Computed values

Task: estimate the DD-PBE0 on HSE06 geometries result for F on O's site next to a vacancy of O in HfZrO4 (Pc) (polar orthorhombic phase, Hf and Zr in alternate (001) planes, charge 0, spin 1/2, on the O site with 2 Hf and 1 Zr at a mean 2.11 Å and the O site with 2 Hf and 2 Zr at a mean 2.19 Å, about C1 symmetry, nucleus: Hf with 6 O at 2.07 to 2.38 Å, 3.27 Å from the atom with the most spin) (remark: hardly checked against measurements for such a metal; the orbital term is left out, and may be large; the isotropic part lacks core polarization).
Answer: ¹⁷⁷Hf isotropic hyperfine parameter a_iso -3.92 MHz and ¹⁷⁷Hf anisotropic hyperfine parameter b (A∥ = a + 2b) 3.61 MHz

Task: estimate the LDA result for a stack of MoS2, WS2 and WS2 (bottom to top) in AbA BcB CbC stacking (bottom-up stacking notation, uppercase anions, strained into a commensurate 1×1 cell) (remark: not checked against measurements; the LDA lacks long-range dispersion).
Answer: areal binding energy per interlayer interface 12.49 meV/Å^2

Q: What does HSE06 give for the (-211)-oriented twin boundary within monoclinic ZrO₂ (remark: from thin grains and few k-points, so it can be tenths of an eV off; the two grains' band edges are offset, which narrows the gap; a lower structure may exist)?
A: The calculated Eg is 5.03 eV, the highest occupied level relative to the bulk valence band maximum is 0.02 eV and the lowest unoccupied level minus the bulk CBM is 0.05 eV.

Task: estimate the rev-vdW-DF2 result for RhCl3 adsorbed on Si-terminated MnP-type RhSi(011) (axes b < a < c) precovered with 3.8 N(CH3)2 per nm² (in-plane cell area 1.58 nm²) (remark: the layer rearranges into a higher form than its reference, and a lower one may exist; an adsorbed state may be short-lived; it may split as it lands).
Answer: shortest Rh–Si bond length between adsorbate and surface 2.30 angstrom, shortest Rh_ads–Rh_surf distance 2.75 angstrom, shortest Cl–Rh bond length between adsorbate and surface 2.54 angstrom, shortest Cl–Si bond length between adsorbate and surface 2.31 angstrom and longest Rh–Cl bond in the adsorbed species 2.44 angstrom